First-principles data

We ran r2SCAN+rVV10 on Cd5TeS4 in R3m and found that its Cd root mean square displacement (1D RMSD) at 298 K is 0.148 angstrom, its Te root mean square displacement (1D RMSD) at 298 K is 0.156 angstrom and its S root mean square displacement (1D RMSD) at 298 K is 0.127 angstrom.
When BaGeB2Se6 in P1 is calculated with r²SCAN, the Ba root mean square displacement (1D RMSD) at 298 K is 0.131 angstrom, the Ge root mean square displacement (1D RMSD) at 298 K is 0.092 angstrom, the B root mean square displacement (1D RMSD) at 298 K is 0.096 angstrom and the Se root mean square displacement (1D RMSD) at 298 K is 0.097 angstrom.
When CdCu2GeS2Se2 in No. 5 is calculated with r²SCAN, the Cu root mean square displacement (1D RMSD) at 298 K is 0.133 angstrom, the Cd root mean square displacement (1D RMSD) at 298 K is 0.125 angstrom, the Ge root mean square displacement (1D RMSD) at 298 K is 0.091 angstrom, the Se root mean square displacement (1D RMSD) at 298 K is 0.101 angstrom and the S root mean square displacement (1D RMSD) at 298 K is 0.100 angstrom.
When F6MgRh in No. 149 is calculated with r²SCAN, the Mg root mean square displacement (1D RMSD) at 298 K is 0.087 angstrom, the Rh root mean square displacement (1D RMSD) at 298 K is 0.075 angstrom and the F root mean square displacement (1D RMSD) at 298 K is 0.106 angstrom.
We ran r²SCAN on CoMn2Sb in No. 44 and found that its Mn root mean square displacement (1D RMSD) at 298 K is 0.093 angstrom, its Co root mean square displacement (1D RMSD) at 298 K is 0.125 angstrom and its Sb root mean square displacement (1D RMSD) at 298 K is 0.087 angstrom.
When CaTi4O9 in P4/n is calculated with r²SCAN, the Ca root mean square displacement (1D RMSD) at 298 K is 0.086 angstrom, the Ti root mean square displacement (1D RMSD) at 298 K is 0.075 angstrom and the O root mean square displacement (1D RMSD) at 298 K is 0.093 angstrom.
We ran r²SCAN on AlBiS5Sr2 in No. 36 and found that its Sr root mean square displacement (1D RMSD) at 298 K is 0.110 angstrom, its Bi root mean square displacement (1D RMSD) at 298 K is 0.099 angstrom, its Al root mean square displacement (1D RMSD) at 298 K is 0.095 angstrom and its S root mean square displacement (1D RMSD) at 298 K is 0.103 angstrom.
We ran r²SCAN on CuGeMn2S4 in No. 121 and found that its Cu root mean square displacement (1D RMSD) at 298 K is 0.142 angstrom, its Mn root mean square displacement (1D RMSD) at 298 K is 0.126 angstrom, its Ge root mean square displacement (1D RMSD) at 298 K is 0.113 angstrom and its S root mean square displacement (1D RMSD) at 298 K is 0.123 angstrom.
We ran r²SCAN on Ag2BGaSe4 in No. 82 and found that its Ag root mean square displacement (1D RMSD) at 298 K is 0.172 angstrom, its Ga root mean square displacement (1D RMSD) at 298 K is 0.107 angstrom, its B root mean square displacement (1D RMSD) at 298 K is 0.102 angstrom and its Se root mean square displacement (1D RMSD) at 298 K is 0.113 angstrom.
When Ge2O7ScY in No. 5 is calculated with r²SCAN, the Y root mean square displacement (1D RMSD) at 298 K is 0.079 angstrom, the Sc root mean square displacement (1D RMSD) at 298 K is 0.070 angstrom, the Ge root mean square displacement (1D RMSD) at 298 K is 0.068 angstrom and the O root mean square displacement (1D RMSD) at 298 K is 0.099 angstrom.
When GeSi2As4 in I-42m is calculated with r²SCAN, the Ge root mean square displacement (1D RMSD) at 298 K is 0.091 angstrom, the Si root mean square displacement (1D RMSD) at 298 K is 0.089 angstrom and the As root mean square displacement (1D RMSD) at 298 K is 0.091 angstrom.
When BiBr3 in C2/m is calculated with r2SCAN+rVV10, the Bi root mean square displacement (1D RMSD) at 298 K is 0.150 angstrom and the Br root mean square displacement (1D RMSD) at 298 K is 0.181 angstrom.